low-quartz SiO2 (0001) surface covered with geminal silanols at 9.7 OH groups per nm², etch step (*O)2SiF2 + HF(g) + MeOH(g) → (*O)SiF3 + *OH + CH3OH(g) (HF breaking the Si-O back bond, with MeOH as the proton's relay), A_cell = 1.44 nm² by RPBE//r2SCAN+rVV10 (remark: not checked against measurements) => energy change on co-adsorbing the two unreacted molecules (negative means bound) -0.76 eV, ΣE(isolated products) − ΣE(isolated reactants) 0.40 eV, reaction energy from separated reactants to separated products at the most favorable site found 0.12 eV, adsorbed product complex energy with respect to the isolated reactants 0.48 eV
HCOOH adsorption on fluorinated bixbyite In2O3(111), bridging F coverage 3.4 nm⁻², intact molecule, surface coverage 0.56 nm^-2 by r2SCAN+rVV10 (remark: at best metastable, as a reacted form is lower in r2SCAN+rVV10; a bond of the surface opens) => slab deformation energy 0.34 eV, distortion energy of the adsorbate, E_dist,ads 0.24 eV, ΔE_int of the deformed adsorbate and slab -1.94 eV, E_ads,nl (nonlocal dispersion part of the adsorption energy) -0.19 eV, zero-point vibrational energy difference upon adsorption 0.04 eV, highest harmonic wavenumber of the adsorbate 3066 cm-1
wurtzite Zn0.67Mg0.33O(0001) capacitor with short-circuited Au(111) electrodes, 8-cation-layer monodomain film, zigzag-chain ordering of the minority cation, abrupt interfaces, face-centered cubic gold strained to match by LDA on r2SCAN+rVV10 geometries (remark: the same calculation in r2SCAN+rVV10 missed its lab check; an electrode reconstructed; a band edge may be pinned at the Fermi level; includes any change in the interface's bonding) => ΔΦB for electrons (P away from electrode − P toward electrode) 0.51 eV
Rh (space group Fm-3m), Be diffusing by the vacancy mechanism, Rh-site substitutional–vacancy pair, vacancy also on the Rh site by PBEsol on r2SCAN geometries (remark: not checked against measurements) => migration barrier in all three dimensions 1.37 eV, energy of the highest solute–vacancy exchange transition state above the lowest-energy solute–vacancy pair 0.49 eV, solute–vacancy binding enthalpy at 0 K (positive when the pair is bound) 0.02 eV
ordered In0.75Al0.25As (space group P-43m), Nb_Al center, alloy with ordered site occupancies by DD-RSH-CAM (remark: spin-orbit coupling matters here, and is left out; less sure for a partly filled d or f shell; a charge may not be stable) => ε(+1/+2) − Ev 0.20 eV, Ec − ε(+1/+2) 0.96 eV
a single Ta adatom at an A step (with a square microfacet) of Cu(111) by transition-state theory on RPBE with r2SCAN+rVV10's prefactor (remark: the same calculation in r2SCAN+rVV10 missed its lab check on barriers; the adatom is metastable, as it's lower once it enters or rearranges the surface; functionals disagree on its spin; only a scale, as the barrier is under 3 kT) => rate constant k(25 °C) per path for terrace hops 1e+11 s⁻¹, rate constant k(100 °C) per path for terrace hops 1.8e+11 s⁻¹, rate constant k(250 °C) per path for terrace hops 3.3e+11 s⁻¹, rate constant k(400 °C) per path for terrace hops 4.7e+11 s⁻¹
SiO2-covered Si3N4, N dangling bond (backed by two Si) (charge -1; 4.4 Å into the amorphous Si3N4 from the interface; nearest its centre are N at 0.0 Å, Si at 1.6 Å and Si at 1.6 Å) in a stack by PBEsol on HSE06 geometries (remark: atoms' shifts narrowly missed their lab check; one small model of the interface) => defect-induced N 1s XPS binding energy shift in the initial-state approximation for the one atom of the higher-valued of 2 types located 2.9 Å from the center of the defect -0.56 eV, initial-state Si 2p binding energy shift due to the defect, for a single atom 2.9 Å from the defect centre -0.62 eV, initial-state N 1s binding energy shift due to the defect, for a single atom 3.0 Å from the defect centre -0.62 eV, initial-state N 1s binding energy shift due to the defect, for a single atom 3.2 Å from the defect centre -0.68 eV, initial-state Si 2p binding energy shift due to the defect, for a single atom 3.2 Å from the defect centre -0.51 eV, initial-state N 1s binding energy shift due to the defect, for a single atom 3.3 Å from the defect centre -0.55 eV
Si(100)-(2×1), with one H on each dimer atom, band of the rock of CH3 bonded to C (mixed with the Hf-N stretch of N bonded to two C and Hf; rock of CH2 bonded to C and N; the lower in wavenumber of 2 such; one mode per cell) at the reacting site after the step Si-H* + Hf(NEt2)4 → Si-Hf(NEt2)3* + HNEt2, 1.2 nm² cell by r2SCAN+rVV10 (remark: the product may have lower forms) => harmonic frequency ω 596 cm-1, harmonic frequency of the deuterated isotopologue (D replacing H) 508 cm-1
unfunctionalized NiAl(110), ordered monolayer of the phosphonic acid C8H19O3P (R-PO(OH)2 → RPO3H* + ½ H2, R = octyl), 4.33 molecules/nm², 1 per cell by r2SCAN+rVV10 on rev-vdW-DF2 geometries (remark: this kind of calculation missed its lab check; such changes were mostly too negative) => work function shift relative to the uncoated surface -2.03 eV
a 3-atom Pd cluster on monolayer 1T-HfS2, lowest flat-lying form by r2SCAN+rVV10 => shortest Pd-Pd bond length in the cluster 2.74 Å, d_min(S_surf) 2.34 Å, cluster charge by Bader (QTAIM) partitioning 0.02 e, cluster-projected net spin moment, Hirshfeld scheme 0.0 μ_B, cluster–support adhesion energy, E_adh (gas-phase cluster fixed in the adsorbed geometry as reference, positive for binding) 7.53 eV
bare MgO(100), surface Mg atom (bonded to 3 O, and to Cl of the adsorbate; 0.4 Å above the adsorbate-free surface's top heavy atom) beside the adsorbed product of the step TiCl4 → TiCl3* + Cl*, coverage 0.71 per nm² by r2SCAN+rVV10 (remark: the product may have lower forms) => smallest bond length d(Mg–O) 2.01 Å, longest Mg–O bond length 2.14 Å, Mg–Cl(ads) bond length 2.30 Å
silver diffusion along the (11-22)[1-100] symmetric tilt grain boundary in hexagonal close-packed ruthenium by RPBE (remark: the same calculation in r2SCAN missed its lab check) => diffusion barrier of the Ag_RuV_Ru pair along [1-100] 2.04 eV, diffusion barrier of the Ag_RuV_Ru pair along [11-2-3] 1.56 eV